First-principles data

crystal; space group; case; theory; remark; result
hydroxylated monoclinic ZrO2(-111), with 2.3 terminal OH, 2.3 bridging OH and 2.3 H2O per nm²; -; etch step *Zr + *OH + HCl(g) → *Zr-Cl + H2O(g) (HCl turning OH into H2O), simulation box with 1.33 nm² in-plane area; r²SCAN+rVV10; "not checked against measurements; no saddle was found"; "energy barrier measured from the path's initial state 0.00 eV; effective activation energy E_a,eff (largest rise from any state to any subsequent state, desorption included) 1.19 eV"
a-In-Zn-O (cation ratio In:Zn = 1:3); -; "In atom (bonded to 5 O and 1 H; to 6 O without the defect; 1.99 Å from the defect) at an O vacancy holding two H (charge 0; as two H on metals; the missing O was bonded to 1 In and 3 Zn; nearest metals Zn at 1.9 Å, Zn at 2.1 Å, Zn at 2.2 Å, In at 2.3 Å and Zn at 3.0 Å)"; r2SCAN; "not checked against measurements; a learned potential made the glass; with the core hole its sign may differ"; "initial-state In 1s core-level binding energy shift relative to the In average in the defect-free film -0.01 eV; defect-induced initial-state shift in the In 1s binding energy of the same atom 0.10 eV"
clean W(110); -; "HfCl4 adsorbed on a full inhibitor layer of 1,3-dimethylimidazol-2-ylidene (bound by IMe → C5H7N2* + ½ H2; 3.4 per nm²), less one molecule per cell,, 1.48 nm² of surface per supercell"; rev-vdW-DF2//r²SCAN+rVV10; "not checked against measurements; a better pose may have been missed"; E_ads of the molecule (negative = bound) -0.58 eV
hydroxylated wurtzite ZnO(0001), with 5.6 bridging OH per nm²; -; "surface Zn atom (bonded to 4 O; 1.2 Å below the adsorbate-free surface's top heavy atom; one of 3 alike) beside the adsorbed product of the step O-H* + GaEt3 → O-GaEt2* + C2H6, coverage 0.92 per nm²"; HSE06 ΔSCF on r²SCAN+rVV10 geometries; "its lab check passed, but had no case like this; the slab has an unscreened polarization field; the slab's own field lowers the top's lines by roughly 0.2 eV against the substrate's; the product may have lower forms"; Zn 2p3/2 chemical shift referenced to the substrate's own Zn 2p3/2 line 0.66 eV
antipolar Pbca phase of ZrO2 with Sc substituted on 6.25% of the cation sites and 1.56% of the O sites vacant for charge compensation; -; in-plane cell vectors of the polar phase's (111) plane scaled by -3% biaxial strain, own orientation of lowest energy, one special quasi-random Zr30Sc2O63 cell; r²SCAN+rVV10; -; "mean Sc charge state from Bader partitioning, positive for electron loss 2.10 e; mean Zr charge state from Bader partitioning, positive for electron loss 2.68 e; mean O charge state from Bader partitioning, positive for electron loss -1.34 e"
isolated Nb adatom on C40-type NbSi2(10-11) with Si termination; -; as-cleaved surface cell kept, top atoms shifted to the lowest minimum found; r2SCAN; "this method missed its lab check on pure metals' adatoms; its lowest form is Nb on Si's site plus Si adatom; a lower path may exist; uses lower magnetic states in which it wasn't relaxed; this form of the face wouldn't be stable in equilibrium"; "hopping barrier along [010] 1.34 eV; total activation energy of diffusion (E_form + E_mig) in the [010] direction, stoichiometric crystal at 300 °C 2.41 eV; hopping barrier along [010] measured from the deepest metastable state on the hop path 1.29 eV; energy of the saddle point for diffusion in the [010] direction with respect to the unreconstructed defect 1.19 eV; barrier height for migration crosswise to [010] 1.87 eV; diffusion activation energy Q = E_f + E_m across [010], stoichiometric crystal at 300 °C 2.94 eV"
NH3 adsorbate on Si–CH3-functionalized α-cristobalite SiO2(101) (Si–CH3: 4.9 nm⁻²); -; molecularly adsorbed at 0.61 per nm²; HSE06-D3//r²SCAN+rVV10; not checked against measurements; ΔE_ads (negative means binding) -0.24 eV
Co; No. 194; cleavage along a (0001) plane doped with Re at Co sites, 4.78 Re atoms/nm² (1 per 4 primitive surface cells), charge-neutral supercell, cleaved between atomic layers 1.98 Å apart; RPBE on rescaled PBEsol geometries; not checked against measurements; relaxed cleavage energy (sum over both faces) 4.03 J m-2
m-HfO2; -; Li interstitial (Li_i), total magnetic moment 0 μB for q = +1 and 1 μB for q = 0; r²SCAN + one-dimensional multiphonon theory with HSE06 coupling; "one charge is never the lowest (negative U); from an extrapolated curve; near or past the s-wave limit, so it only shows fast capture; such values missed their lab check badly, and real capture can be far faster"; σ_n (direct multiphonon, 300 K, q = +1) 2.5e-15 cm²
ZnGaInO4; No. 10; Cr at the Ga position (CrGa), Ga and Zn ordered in rows, charge +1, spin 1, about Cs symmetry, nucleus: O with 1 Cr at 1.90 Å and 3 In at 2.23 to 2.27 Å, 1.9 Å from the atom with the most spin; HSE06; -; atomic p spin population ρ_p (PAW sphere) 0.004 electrons
Σ13 (431)[-111] symmetric tilt grain boundary in diamond-cubic C; -; -; HSE06; "from thin grains and few k-points, so it can be tenths of an eV off; the cell has a built-in field"; "calculated gap energy E_g 5.36 eV; position of the highest occupied level relative to the bulk valence band edge -0.16 eV; lowest empty level referenced to the bulk CBM -0.16 eV"
reaction HMe-amd* → Me-amd* + H* on Si-terminated MnP-type RhSi(011) (axes b < a < c); -; HMe-amd: N,N'-dimethylacetamidine, Me-amd: N,N'-dimethylacetamidinate; harmonic transition-state theory on optB88-vdW//rev-vdW-DF2; the same calculation in rev-vdW-DF2 missed its lab check on barriers; "log10 k_fwd (s⁻¹) at 200 °C 6.0; log10 k_fwd (s⁻¹) at 300 °C 7.1; log10 k_fwd (s⁻¹) at 400 °C 7.8; log10 of the backward rate constant in site⁻¹ s⁻¹ at 300 °C and unit coverages 5.3; log10 of the reaction probability per gas-surface collision at 300 °C 0.0"
gas-phase ion-pair formation e⁻ + IrCp(NCMe) → IrCp⁻ + MeCN⁺ + e⁻; -; NCMe: acetonitrile; PBE0-D3(BJ)//ωB97X-D3(BJ); not checked against measurements; reaction threshold energy from thermochemistry at 0 K 12.58 eV
R3m InGaZnO4 with Zr substituted for 4% of the Ga atoms (4.9×10²⁰ cm⁻³); -; Ga and Zn ordered into separate layers, periodic impurities in the neutral charge state, lattice vectors from r2SCAN before doping, SOC off; LAK on r²SCAN geometries; not checked against measurements; free-electron-to-donor ratio n/N_D 1
MgO; No. 225; P at the O position (PO), total magnetic moment 2 μB for q = +1 and 1 μB for q = 0; DD-r²SCAN; -; "offset ΔQ of the potential energy curve minima for charge states +1 and 0 1.52 amu^½ Å; largest atom displacement on changing charge state, +1/0 0.13 Å"
Al(CH3)3 on a clean Cu2O(111) slab; -; molecularly adsorbed at 0.81 per nm²; RPBE-D3//r²SCAN+rVV10; "not checked against measurements; at best metastable, as a reacted form is lower in r2SCAN+rVV10"; adsorption energy relative to half a TMA dimer in the gas phase -1.94 eV